Calculated properties

Q: What does DFT (PBEsol) give for a neutral Ni-on-Ru antisite in Ru2CoNi (space group P-6m2) (36-atom cell) (remark: doubtful)?
A: The net spin moment of the cell is 7.371 μB.

Task: estimate the r2SCAN+rVV10 result for a Sn(In) center (site 1 of 8) in In4P3Sb (space group P1, #1) (sublattice concentration 1/16) (remark: doubtful).
Answer: net spin moment of the cell 0.335 μB and largest spin moment on one atom 0.051 μB

Task: estimate the DFT (PBEsol) result for a N(O) center in CaZrO3 (calcium zirconium trioxide) (space group R-3, #148) (sublattice concentration 1/18).
Answer: net spin moment of the cell 1 μB and largest spin moment on one atom 0.645 μB

Task: estimate the DFT (PBEsol) result for a V(Mo)^× center (next to 5 S and 1 Te) in a sheet of Mo4S5Se2Te (36-site supercell) (remark: doubtful: the moment doesn't fit the electron count, so bands are partly filled on this k-mesh).
Answer: net spin moment of the cell 1 μB and largest spin moment on one atom 0.193 μB

Q: What does r2SCAN+rVV10 give for a V(In)^× center in YInAl2N4 (space group I-4, #82) (40-site supercell)?
A: The net spin moment of the cell is 3 μB and the largest spin moment on one atom is 0.491 μB.

Task: estimate the optB86b-vdW result for a Mg(Sn) center in L12 Pd3Sn (sublattice concentration 1/8) (remark: doubtful).
Answer: net spin moment of the cell 0.005 μB

Task: estimate the HSE06 hybrid DFT result for an In(i)^× center in InAlS3 (space group P6_3/mmc, #194) (30-site supercell) (remark: doubtful).
Answer: net spin moment of the cell 0.500 μB and largest spin moment on one atom 0.053 μB

Q: What does DFT (PBEsol) give for a P(O) center in BaB2PbO6 (space group R-3, #148) (sublattice concentration 1/24)?
A: The net spin moment of the cell is 1 μB and the largest spin moment on one atom is 0.315 μB.

Task: estimate the DFT (PBEsol) result for Re substituting for Ge in stannite Cu2ZnGeSe4 (space group I-42m) (1 in 4) (remark: doubtful).
Answer: net spin moment of the cell 0.164 μB and largest spin moment on one atom 0.085 μB

Q: What does HSE06 hybrid DFT give for a Zn(Cu) center in Cu2FeGeSe4 (space group Fmm2, #42) (sublattice concentration 1/8) (remark: doubtful: the run may have ended in a false, metastable or unconverged electronic or spin state)?
A: The net spin moment of the cell is 0.000 μB and the largest spin moment on one atom is 3.432 μB.

Task: estimate the DFT (PBEsol) result for a Pt(Bi) center in rhombohedral bismuth iron oxide (sublattice concentration 1/8) (remark: doubtful: the moment doesn't fit the electron count, so bands are partly filled on this k-mesh).
Answer: net spin moment of the cell 0.893 μB and largest spin moment on one atom 3.515 μB

Q: What does HSE06 hybrid DFT give for a Zr(Nb) center in NbGaF6 (space group R-3, #148) (sublattice concentration 1/4) (remark: doubtful)?
A: The net spin moment of the cell is 1 μB.

Task: estimate the mBEEF result for an Ir(Ga) center in GaS (gallium monosulfide) (space group R-3m, #166) (sublattice concentration 1/14).
Answer: net spin moment of the cell 2 μB and largest spin moment on one atom 1.036 μB

Q: What does DFT (PBEsol) give for a neutral S vacancy (site 1 of 3) in Gd3CuSnS7 (space group P63) (24-atom cell)?
A: The net spin moment of the cell is 42 μB and the largest spin moment on one atom is 6.920 μB.

Q: What does DFT (PBEsol) give for a P(O) center in BaMoO4 (barium molybdate(VI)) (space group I4_1/amd, #141) (sublattice concentration 1/32)?
A: The net spin moment of the cell is 1 μB and the largest spin moment on one atom is 0.388 μB.

Task: estimate the DFT (PBEsol) result for a Li(i)^× center in Sc2MnS4 (space group Fd-3m, #227) (28-site supercell) (remark: not the ground state).
Answer: net spin moment of the cell 19.09 μB and largest spin moment on one atom 4.051 μB